Computed values

cubic silicon carbide (SiC) (No. 216), C vacancy at the C core of the 90° Shockley partial, Burgers vector 1/6⟨112⟩, line along ⟨110⟩, glide plane (111), core structure: glide set, with the double-period reconstruction, one defect per 12.3 Å of line / HSE06 on r2SCAN geometries (remark: not checked against measurements) / ground-state charge of the core-segregated defect with EF at the middle of the band gap: 0.00 e / thermodynamically stable defect charge state in bulk, midgap Fermi level: 2 e / +1/0 charge-state transition energy at the dislocation core, referenced to the bulk valence band edge: 0.75 eV / (+2/+1) transition level above the bulk valence band maximum for the defect in bulk material: 1.75 eV / (+1/0) transition level above the bulk valence band maximum for the defect in bulk material: 1.82 eV
S vacancy near the interface of amorphous HfO2 on monolayer MoS2, 1.5 Å into the monolayer MoS2 from interface 1, total charge +2, reaction: H in the S vacancy + H on a nearby anion → the vacancy + H2 / HISS + transition-state theory with a kT/h prefactor (remark: one path at one site in one model; the H2 is bound to the site; not checked against measurements) / log10 of the forward rate constant (s⁻¹) from the ZPE-corrected barrier at 125 °C: 8.8 / log10 of the forward rate constant (s⁻¹) from the ZPE-corrected barrier at 400 °C: 10.7
H2* dissociation to 2 H* on NH/Ir(111) at a coverage of 7.8 NH/nm², 1.03 nm² cell / optB88-vdW//rev-vdW-DF2 (remark: the same calculation in rev-vdW-DF2 missed its lab check on clean surfaces' barriers; the layer rearranges into a lower form than its reference; the layer has a lower arrangement that the search missed; the barrier may be too high, as the path starts above the reactants' lowest state; counts from the reactant's rearranged layer; the top may be too high, as its layer is in a higher form than the reactant's; the saddle is mainly another motion than the bond's breaking) / barrier height from the adsorbed reactant to the transition state: 0.68 eV
α-AlF3(01-12), six-coordinated site, reaction Al* + pyridine(g) → Al(py)* (py = pyridine) at a top Al atom (originally bonded to 6 F), 1.92 nm² cell / r2SCAN+rVV10 (remark: not checked against measurements; a state may be metastable) / energy of reaction for ligand uptake: -1.95 eV
paraguanajuatite (bismuth selenide), Pd replacing Bi (Pd_Bi), with the pure elements as reservoirs / rev-vdW-DF2 with HSE06 band edges (remark: not checked against measurements) / midgap formation energy: 1.28 eV / stable charge state q at midgap EF: 1 e
the gas-phase protolysis BBr3 + (CH3)2NNH2 → BBr2NHN(CH3)2 + HBr / transition-state theory with Eckart tunneling on r2SCAN-D4//ωB97X-D3(BJ) (remark: the same calculation in ωB97M-V missed its lab check on rates; overstated, as the saddle lies below the reactants) / log₁₀ of the second-order rate constant (cm³ molecule⁻¹ s⁻¹) in the infinite-pressure limit at 100 °C: -12.8 / log₁₀ of the second-order rate constant (cm³ molecule⁻¹ s⁻¹) in the infinite-pressure limit at 200 °C: -13.4 / log₁₀ of the second-order rate constant (cm³ molecule⁻¹ s⁻¹) in the infinite-pressure limit at 300 °C: -13.7 / log₁₀ of the second-order rate constant (cm³ molecule⁻¹ s⁻¹) in the infinite-pressure limit at 400 °C: -13.9
bixbyite yttrium oxide, Mn on the Y site, charge -1, spin 5/2, on the Y site with 6 O at a mean 2.28 Å, about S6 symmetry, nucleus: O with 3 Y at 2.22 to 2.29 Å and 1 Mn at 2.30 Å, 2.3 Å from the atom with the most spin, mean of 6 alike / HSE06 hybrid DFT / smallest-magnitude principal value of the ¹⁷O hyperfine tensor: -4.64 MHz / oxygen-17 hyperfine interaction tensor eigenvalue with the middle absolute value: -4.74 MHz / ¹⁷O principal hyperfine coupling constant (largest in magnitude): -7.24 MHz / core-polarisation term of the isotropic ¹⁷O HFCC: 0.66 MHz
a-InGaO (In:Ga = 1:5), O atom (of a hydroxyl; neighbours Ga at 1.90 Å (which has 4 O), Ga at 2.06 Å (5 O); H at 0.977 Å; 0.98 Å from the defect) at interstitial H (charge +1; as a hydroxyl; nearest metals Ga at 2.4 Å, Ga at 2.6 Å, Ga at 2.9 Å, Ga at 2.9 Å and In at 3.1 Å) / LAK ΔSCF on r2SCAN geometries (remark: a learned potential made the glass; includes a lasting rearrangement of the glass; without the cell's charged background, about 0.2 eV higher per unit of positive charge) / O 1s core-level binding energy shift relative to the O average in the defect-free film: 1.61 eV
(101)-oriented alpha-cristobalite SiO2 with 4.9 Q3 Si-OH surface sites per nm², gain peak (mostly the O-H stretch of weakly hydrogen-bonded OH bonded to Si) in the infrared difference spectrum (after less before, reacting groups only, field normal to the surface, 20 cm-1 line width) of the step O-H* + HfCl4 → O-HfCl3* + HCl, 1.6 nm² cell / r2SCAN+rVV10 (remark: not checked against measurements; the product may have lower forms) / IR intensity increase ΔI per cell, as one line of the same peak height: 70 km/mol
amorphous Al2O3 on amorphous InGaZn4O7, added N atom (bonded to 1 O at 1.31 Å, 1 Ga at 1.93 Å and 1 Zn at 1.97 Å; 0.6 Å into the amorphous InGaZn4O7 from the interface) at an O vacancy with added N (charge +2; spin moment 1 μB; 0.6 Å into the amorphous InGaZn4O7 from the interface) in a stack / HSE06 hybrid DFT (remark: one small model of the interface; includes a wider rearrangement of the stack) / ground-state intrinsic atomic orbital charge q_IAO of N: -0.43 e
surface reaction SiFI_ads → SiI_ads + F_ads on CoSi2(110), Co/Si termination / RPBE//rev-vdW-DF2 (remark: not checked against measurements) / energy change of the surface reaction, each species adsorbed on its own: -0.26 eV
Ga vacancy near the interface of amorphous HfO2 on amorphous InGaZnO4, 1.0 Å into the amorphous InGaZnO4 from interface 1 / HISS (remark: one site in one model; a metastable level in HSE06; includes a wider rearrangement of the stack; an unsure charge correction; a broken-symmetry spin state; the same calculation in HSE06 missed its lab check) / trap energy ET − EV for the +4/+3 transition, with respect to the a-InGaZnO4 valence band: 1.86 eV / trap energy ET − EV for the +2/+1 transition, with respect to the a-InGaZnO4 valence band: 2.05 eV / trap energy ET − EV for the +1/0 transition, with respect to the a-InGaZnO4 valence band: 1.25 eV